Computed values

HSE06 predicts that an added F atom (bonded to 1 H at 0.94 Å; 1.7 Å into the amorphous SiO2 from the interface at the Si face (0001) of 4H-SiC) at a regular C-C bond with added F (charge +1; 0.2 Å into the 4H-SiC from the interface at the Si face (0001) of 4H-SiC) in a stack of SiO2 on the polar faces of 4H-SiC (model 4) (remark: one small model of the interface; the passivant doesn't stay bonded at the defect; a bond of the stack has broken; the named bond stays whole, and another breaks) has a net charge on F from ground-state IAO population analysis of -0.51 e.
HSE06 gives an added F atom (bonded to 3 In at 2.20 to 2.27 Å; 6.8 Å into the amorphous In3GaZn2O8 from the other interface) at an O vacancy with added 2 F (charge 0; 6.6 Å into the amorphous In3GaZn2O8 from the interface) in a stack of non-crystalline Al2O3 layer over a non-crystalline In3GaZn2O8 underlayer (remark: one small model of the interface; includes a wider rearrangement of the stack) a net charge on F from ground-state IAO population analysis of -0.50 e.
HSE06 gives an added F atom (bonded to 1 Ga at 1.92 Å; 2.9 Å into the In0.5Ga0.5As from the interface) at an As dangling bond (backed by two Ga and one In) with added F (charge -2; 1.7 Å into the In0.5Ga0.5As from the interface) in a stack of Al2O3 on In0.5Ga0.5As(110) (remark: one small model of the interface; the alloy is an ordered stand-in; the passivant doesn't stay bonded at the defect; the defect has rebonded away from its first site) a net charge on F from ground-state IAO population analysis of -0.55 e.
HSE06 gives an added F atom (bonded to 2 Ga at 1.84 to 2.03 Å with an angle of 136°; 1.7 Å into the amorphous InGa3Zn2O8 from the interface) at an O vacancy with added 2 F (charge 0; 1.4 Å into the amorphous InGa3Zn2O8 from the interface) in a stack of non-crystalline HfO2 layer over a non-crystalline InGa3Zn2O8 underlayer (remark: one small model of the interface; includes a wider rearrangement of the stack) a net charge on F from ground-state IAO population analysis of -0.48 e.